{"compound": "alpha-quartz SiO2", "space_group": "P3_221", "system": "copper–magnesium defect pair (Cu_i–Mg_Si), charge +2, spin 3/2, about C1 symmetry, nucleus: O with 1 Si at 1.63 Å, 1 Cu at 1.85 Å and 1 Mg at 1.92 Å, 3.13 Å from the atom with the most spin", "method": "HSE06", "isotropic hyperfine parameter a for ¹⁷O [MHz]": -10.6, "electron–nuclear dipolar coupling constant T for ¹⁷O (A∥ = A_iso + 2T) [MHz]": -4.53, "CQ(¹⁷O) [MHz]": 4.24, "η_EFG": 0.70, "Voronoi atomic spin population ρ [electrons]": 0.085, "integrated s spin density inside the atomic PAW sphere [electrons]": 0.004}
{"compound": "HfZrO4", "space_group": "Pc", "system": "hydrogen–tungsten defect pair (H_i–W_Hf), polar orthorhombic phase, Hf and Zr in alternate (001) planes, charge +1, spin 1, about C1 symmetry, nucleus: O with 1 W at 2.07 Å, 2 Zr at 2.15 to 2.28 Å and 1 Hf at 2.23 Å, 2.07 Å from the atom with the most spin", "method": "HSE06", "isotropic hyperfine parameter a for ¹⁷O [MHz]": 1.03, "electron–nuclear dipolar coupling constant T for ¹⁷O (A∥ = A_iso + 2T) [MHz]": 2.30, "Voronoi atomic spin population ρ [electrons]": 0.068, "p-orbital spin population in the atom's PAW sphere [electrons]": 0.019}
{"compound": "HfSiO4", "space_group": "I41/amd", "system": "B on Si's site next to Si on Hf's site, charge -2, spin 1/2, about Cs symmetry, nucleus: O with 1 Si at 1.60 Å and 1 Hf at 2.17 Å, 2.28 Å from the atom with the most spin", "method": "PBEsol on HSE06 geometries", "isotropic hyperfine parameter a for ¹⁷O [MHz]": -111, "electron–nuclear dipolar coupling constant T for ¹⁷O (A∥ = A_iso + 2T) [MHz]": -8.04, "CQ(¹⁷O) [MHz]": 2.72, "Voronoi atomic spin population ρ [electrons]": 0.071}
{"compound": "alpha-Al2O3", "system": "oxygen–germanium defect pair (O_i–Ge_Al), charge 0, spin 1/2, about C1 symmetry, nucleus: O with 1 O at 1.85 Å and 3 Al at 1.85 to 2.01 Å, part of the defect and with the most spin", "method": "PBEsol on HSE06 geometries", "remark": "this charge is never the stable one", "isotropic hyperfine parameter a for ¹⁷O [MHz]": -43.9, "electron–nuclear dipolar coupling constant T for ¹⁷O (A∥ = A_iso + 2T) [MHz]": -83.1, "CQ(¹⁷O) [MHz]": -5.72, "Voronoi atomic spin population ρ [electrons]": 0.477}
{"compound": "baddeleyite-type HfO2", "system": "strontium–nitrogen defect pair (Sr_Hf–N_O), charge +2, spin 1/2, on the O site with 3 Hf at a mean 2.08 Å, about C1 symmetry, nucleus: O with 1 N at 1.38 Å and 3 Hf at 2.24 to 2.37 Å, 1.38 Å from the atom with the most spin", "method": "HSE06", "isotropic hyperfine parameter a for ¹⁷O [MHz]": -13.8, "electron–nuclear dipolar coupling constant T for ¹⁷O (A∥ = A_iso + 2T) [MHz]": -20.6, "CQ(¹⁷O) [MHz]": -11.8, "η_EFG": 0.41, "Voronoi atomic spin population ρ [electrons]": 0.104, "integrated s spin density inside the atomic PAW sphere [electrons]": 0.002}
{"compound": "cubic Y2O3", "space_group": "Ia-3", "system": "vacancy–zirconium defect pair (V_Y–Zr_Y), charge -1, spin 1/2, on the Y site with 6 O at a mean 2.28 Å and the Y site with 6 O at a mean 2.28 Å, about C1 symmetry, nucleus: O with 4 Y at 2.26 to 2.37 Å, 2.76 Å from the atom with the most spin", "method": "DD-PBE0 on HSE06 geometries", "remark": "this charge is never the stable one", "isotropic hyperfine parameter a for ¹⁷O [MHz]": -6.11, "electron–nuclear dipolar coupling constant T for ¹⁷O (A∥ = A_iso + 2T) [MHz]": -7.05, "CQ(¹⁷O) [MHz]": -0.55, "Voronoi atomic spin population ρ [electrons]": 0.038}
{"compound": "monoclinic ZrO2", "system": "palladium atom occupying a zirconium lattice site (Pd_Zr), charge -1, spin 1/2, about C1 symmetry, nucleus: O with 1 Pd at 2.14 Å and 3 Zr at 2.16 to 2.27 Å, 2.14 Å from the atom with the most spin", "method": "DD-PBE0 on HSE06 geometries", "isotropic hyperfine parameter a for ¹⁷O [MHz]": -9.69, "electron–nuclear dipolar coupling constant T for ¹⁷O (A∥ = A_iso + 2T) [MHz]": -3.24, "CQ(¹⁷O) [MHz]": -3.56, "Voronoi atomic spin population ρ [electrons]": 0.015}
{"compound": "MgO", "system": "nickel atom occupying a magnesium lattice site (Ni_Mg), charge 0, spin 1, about Oh symmetry, nucleus: O with 5 Mg at 2.10 Å and 1 Ni at 2.11 Å, 2.11 Å from the atom with the most spin, mean of 6 alike", "method": "r2SCAN on HSE06 geometries", "remark": "in a test radical the isotropic part was over 25% off the all-electron value", "isotropic hyperfine parameter a for ¹⁷O [MHz]": -19.9, "electron–nuclear dipolar coupling constant T for ¹⁷O (A∥ = A_iso + 2T) [MHz]": -5.51}
{"compound": "bixbyite In2O3", "space_group": "Ia-3", "system": "Co on In's site, charge -1, spin 3/2, on the In site with 6 O at a mean 2.19 Å, about C2 symmetry, nucleus: O with 3 In at 2.11 to 2.19 Å and 1 Co at 2.21 Å, 2.21 Å from the atom with the most spin, mean of 2 alike", "method": "DD-PBE0 on HSE06 geometries", "isotropic hyperfine parameter a for ¹⁷O [MHz]": -10.8, "electron–nuclear dipolar coupling constant T for ¹⁷O (A∥ = A_iso + 2T) [MHz]": -2.16, "CQ(¹⁷O) [MHz]": -1.58, "Voronoi atomic spin population ρ [electrons]": 0.034}
{"compound": "beta-Ga2O3", "system": "germanium–iron defect pair (Ge_Ga–Fe_Ga), charge +1, spin 5/2, on the Ga site with 4 O at a mean 1.84 Å and the Ga site with 6 O at a mean 2.00 Å, about C1 symmetry, nucleus: O with 2 Ga at 1.84 Å and 1 Fe at 1.96 Å, 1.96 Å from the atom with the most spin", "method": "DD-PBE0 on HSE06 geometries", "isotropic hyperfine parameter a for ¹⁷O [MHz]": -15.6, "electron–nuclear dipolar coupling constant T for ¹⁷O (A∥ = A_iso + 2T) [MHz]": -2.00, "CQ(¹⁷O) [MHz]": 5.79, "Voronoi atomic spin population ρ [electrons]": 0.108}
{"compound": "zircon-type ZrSiO4", "system": "phosphorus–nitrogen defect pair (P_Si–N_O), charge -1, spin 1/2, about C1 symmetry, nucleus: O with 1 Si at 1.61 Å and 2 Zr at 2.19 to 2.20 Å, 2.2 Å from the atom with the most spin", "method": "HSE06", "remark": "this charge is never the stable one", "isotropic hyperfine parameter a for ¹⁷O [MHz]": 6.54, "electron–nuclear dipolar coupling constant T for ¹⁷O (A∥ = A_iso + 2T) [MHz]": -1.68, "Voronoi atomic spin population ρ [electrons]": 0.040, "integrated s spin density inside the atomic PAW sphere [electrons]": -0.001, "p-orbital spin population in the atom's PAW sphere [electrons]": 0.001}
{"compound": "tetragonal SrTiO3", "system": "technetium atom occupying a titanium lattice site (Tc_Ti), charge +1, spin 1, about C1 symmetry, nucleus: O with 1 Ti at 1.90 Å, 1 Tc at 2.01 Å and 2 Sr at 2.71 to 2.75 Å, 2.01 Å from the atom with the most spin", "method": "DD-PBE0 on HSE06 geometries", "remark": "some of the distortion may be the host's own", "isotropic hyperfine parameter a for ¹⁷O [MHz]": 0.98, "electron–nuclear dipolar coupling constant T for ¹⁷O (A∥ = A_iso + 2T) [MHz]": 2.47, "CQ(¹⁷O) [MHz]": -2.86, "Voronoi atomic spin population ρ [electrons]": 0.071}
{"compound": "quartz-type GeO2", "system": "fluorine–aluminum defect pair (F_O–Al_Ge), charge -1, spin 1/2, about C1 symmetry, nucleus: O with 2 Ge at 1.73 to 1.79 Å, 1.79 Å from the atom with the most spin, the lower in isotropic coupling's size of 2 such", "method": "r2SCAN on HSE06 geometries", "remark": "this charge is never the stable one; in a test radical the isotropic part was over 25% off the all-electron value", "isotropic hyperfine parameter a for ¹⁷O [MHz]": -63.1, "electron–nuclear dipolar coupling constant T for ¹⁷O (A∥ = A_iso + 2T) [MHz]": -14.9}
{"compound": "hexagonal La2O3", "system": "cobalt atom occupying a lanthanum lattice site (Co_La), charge 0, spin 2, about Cs symmetry, nucleus: O with 1 Co at 1.95 Å and 3 La at 2.35 to 2.36 Å, 1.95 Å from the atom with the most spin", "method": "DD-PBE0 on HSE06 geometries", "isotropic hyperfine parameter a for ¹⁷O [MHz]": -13.5, "electron–nuclear dipolar coupling constant T for ¹⁷O (A∥ = A_iso + 2T) [MHz]": -5.01, "CQ(¹⁷O) [MHz]": -3.24, "Voronoi atomic spin population ρ [electrons]": 0.168}
{"compound": "rutile SnO2", "space_group": "P4_2/mnm", "system": "manganese atom occupying a tin lattice site (Mn_Sn), charge -1, spin 2, about C2h symmetry, nucleus: O with 1 Mn at 1.95 Å and 2 Sn at 2.07 to 2.08 Å, 1.95 Å from the atom with the most spin, mean of 2 alike", "method": "HSE06", "isotropic hyperfine parameter a for ¹⁷O [MHz]": 2.23, "electron–nuclear dipolar coupling constant T for ¹⁷O (A∥ = A_iso + 2T) [MHz]": 1.92, "CQ(¹⁷O) [MHz]": 6.74, "η_EFG": 0.17, "Voronoi atomic spin population ρ [electrons]": -0.010, "integrated s spin density inside the atomic PAW sphere [electrons]": -0.002}